At the a mean-field microkinetic model on RPBE//rev-vdW-DF2 (worse than guessing on published processes) level, thermal ALD of CoSi on Co/Si-terminated CoSi(100) from Co(Me-amd)2, then SiH3N(CH3)2 (doses: 10 Pa for 2 s then 100 Pa for 10 s, with 5 s purges, Me-amd: N,N'-dimethylacetamidinate) (remark: this model missed its lab check; growth from the precursor alone may be false; the precursor already loosens a ligand as it lands; the model has no sink for the precursor's carbon, so any that stays limits growth; unlimited, CVD-like growth from an endless supply of gas, off the film's composition, with solid C favoured; the amount may depend on the film's assumed reach) shows a net Co GPC at 200 °C of 110 atoms/nm² and a net Si GPC at 200 °C of 220 atoms/nm².

At the a mean-field microkinetic model on r2SCAN+rVV10//rev-vdW-DF2 (worse than guessing on published processes) level, CoSi2-on-CoSi2(111) thermal ALD (Si-terminated starting surface, Co2(CO)8 pulse then SiH3N(CH3)2 pulse) (doses: 10 Pa for 2 s then 100 Pa for 10 s, with 5 s purges) (remark: this model missed its lab check; growth from the precursor alone may be false; the model has no sink for the precursor's carbon, so any that stays limits growth; saturation is unsure, as dense layers rebuild the surface; unlimited, CVD-like growth from an endless supply of gas, with solid C favoured) shows a net Co GPC at 400 °C of 3.0 atoms/nm² and a net Si GPC at 400 °C of 5.9 atoms/nm².

At the a mean-field microkinetic model on optB88-vdW//rev-vdW-DF2 (worse than guessing on published processes) level, Co thermal ALD process CoCl2/O2/H2 on Co(0001) (doses: 10 Pa for 2 s then 100 Pa for 10 s then 100 Pa for 10 s, with 5 s purges) (remark: this model missed its lab check; growth may be false or begin too cold, as the functionals may put it too far downhill; no growth of Co, with solid Co3O4 favoured; that may be false, as this functional puts deposition too far uphill) shows a net Co GPC at 100 °C of 0.00 atoms/nm².